Crystal	Symmetry	System	Method	Remark	Result
the aqueous cleavage of the Si-N bond of SiH(OH)2-NHSiH3 (a cluster model of silicon nitride) by water (helped by H3PO4)	-	3 further explicit waters, etchant at 1 mol/L, associative path	LC-ωPBE-D3(BJ)/SMD//B3LYP-D4	this method missed its lab check; in ωB97M-V/SMD it lies below a neighboring minimum, so is no barrier from that side	Gibbs energy of the second transition state relative to the separated reactants (H transfer, 25 °C) 12.4 kJ/mol
the gas-phase reaction ZrMe4 + H2O → ZrMe3(OH) + CH4	-	-	transition-state theory on ωB97M-V//PBE0-D3(BJ)	not checked against measurements; the reactants first form a complex; the barrier from the reactants' complex may be much higher	log10 of the rate per molecule in s⁻¹ under 100 Pa of the co-reactant (200 °C) 4.1; log10 of the rate per molecule in s⁻¹ under 100 Pa of the co-reactant (300 °C) 3.9; log10 of the rate per molecule in s⁻¹ under 100 Pa of the co-reactant (400 °C) 3.8
bimolecular gas-phase exchange TiCl$_4$ + AlH(CH$_3$)$_2$ → TiHCl$_3$ + Al(CH$_3$)$_2$Cl	-	-	ωB97X-D3(BJ)	-	Ti-Cl distance (reacting bond in the first reactant) 2.16 Å; Ti-Cl Mayer bond order (reacting bond in the first reactant) 1.20; Hirshfeld charge on the Ti in the first reactant 0.42 e; Al-H distance (reacting bond in the second reactant) 1.59 Å; Al-H Mayer bond order (reacting bond in the second reactant) 0.94; Hirshfeld charge on the Al in the second reactant 0.55 e
Cl at the coincidence interface of Cu(111) with Ta-terminated WC-type TaN(0001)	-	one solute atom per 0.66 nm², matched at 4:3 surface cells, rotated by 30°, TaN strained by -0.6% and -0.6%	RPBE	the same calculation in r2SCAN missed its lab check; an idealized interface, with no sites tried inside the TaN; the conductor would break within itself first	Rice-Wang change in the work of separation per solute atom (negative if embrittling) (solute on the TaN fracture surface) -4.53 eV
D022 Al3Ta	I4/mmm	(100) top surface, current along [010], single crystal with fully diffuse surfaces, D022 structure	r2SCAN + a Boltzmann size-effect model	not checked against measurements; its bulk resistivity comes from a calculation that missed its lab check	thin-film resistivity at 295 K (5 nm thick) 92.1 μΩ cm; thin-film resistivity at 295 K (10 nm thick) 61.5 μΩ cm; thin-film resistivity at 295 K (20 nm thick) 43.7 μΩ cm
tetragonal W$_5$Si$_3$	I4/mcm, no. 140	off-center C on the Si site, Si-8h site	DFT-PBEsol	not checked against measurements	formation energy relative to that of C's most stable site (extreme W-rich limit, where a native defect costs no energy) 0.00 eV; formation energy relative to that of C's most stable site (extreme Si-rich limit, where a native defect costs no energy) 0.98 eV; formation energy relative to that of C's most stable site (chemical potentials midway between their two extremes) 0.00 eV
GeF$_3$–OGe(OH)$_3$ in aqueous solution	-	dash indicates the target bond, before onset of attack	ωB97M-V/SMD//B3LYP-D4	-	Ge-O Wiberg bond order (bond to the leaving group) 0.86; intrinsic atomic orbital charge on the central Ge 2.01 e; intrinsic atomic orbital charge on the leaving O -0.92 e; HOMO energy -11.816 eV; LUMO energy (may be a diffuse state) -0.016 eV
gas-phase dissociation Pt(MeCp)Me3 → PtMe3 + MeCp	-	-	r2SCAN-D4//ωB97X-D3(BJ)	not checked against measurements	bond dissociation energy at 0 K 2.99 eV